First-principles data

When a neutral vacancy on the In sublattice (site 3 of 3) in ordered In0.6Ga0.4N [Cm, no. 8] (calculated in a cell of 30 atoms) is calculated with HSE06 hybrid DFT, the calculated largest gap near EF is 0.273 eV, the calculated energy gap between occupied and unoccupied states is 0.273 eV, the total magnetic moment per cell is 3 Bohr magnetons and the largest on-site spin moment is 0.554 Bohr magnetons.
We ran HSE06 hybrid DFT on a neutral Rh-on-Ir antisite in IrRh3 intermetallic [Pmmm, no. 47] (calculated in a cell of 32 atoms) and found that its electronic density of states near the Fermi level (within about 0.4 eV) is 0.901 states/eV per atom.
We ran DFT-LDA on a (110)-oriented surface of In2SbBi [I-42d, no. 122] (film 4.7 angstroms in thickness) and found that its calculated minimum direct band gap is 1.281 eV.
When ordered Cu2Te0.5Se2.5 [Pmmn, no. 59] is calculated with r2SCAN meta-GGA, the a is 7.716 Å, the cell length b is 8.280 Å and the cell parameter along the c axis is 6.563 Å.
We ran r2SCAN-L on mitrofanovite Pt3Te4 [R-3m, no. 166] and found that its electronic density of states near the Fermi level (within about 0.4 eV) is 0.354 states/eV per atom.
When CaTi2O4-type MgAl2O4 is calculated with HSE06 hybrid DFT, the calculated largest gap near EF is 7.127 eV and the calculated energy gap between occupied and unoccupied states is 7.127 eV.
We ran BLYP on a (100)-oriented film of ScGeTe (ca. 10 Å thick, in the ordered crystal's own setting) and found that its E_vac − EF is 4.10 eV.
We ran DFT (PBEsol) on ScRhCoIn intermetallic [F-43m, no. 216] and found that its ΔEf is -0.53 eV per atom.
When a neutral Y vacancy (12-fold site) in Y3Ru3Zn8 [C2/m] (28-atom cell, from the pure elements) is calculated with HSE06 hybrid DFT (remark: doubtful: it includes the strain energy of another functional's geometry), the formation energy E_f is 2.95 eV.
We ran PBEsol+D3(BJ) on Mg5Zn7Ge6O24 [P1, no. 1] (remark: doubtful: it includes the strain energy of another functional's geometry) and found that its ΔEf is -1.87 eV per atom.
We ran HSE06 hybrid DFT on substitutional Ge on the C site (next to 3 Nb and 3 V) in vanadium niobium tantalum carbide (V2NbTa2C5) [R-3m, no. 166] (on 1 of 20 sublattice sites) (remark: doubtful: the cells may differ in a second way, such as a distortion that only some of them made, so their differences needn't come from the stated change) and found that its electronic density of states near the Fermi level (within about 0.4 eV) is 0.247 states/eV per atom.
When substitutional Cd on the Bi site (site 1 of 2) in calcium bismuth ruthenium oxide (CaBi2RuO6) [R3, no. 146] (on 1 of 6 sublattice sites) is calculated with r2SCAN meta-GGA, the a is 5.758 Å, the cell parameter along the c axis is 14.39 Å, the mean dopant-site bond length (CN = 6) is 2.402 Å and the volume change per atom is -1.828 %.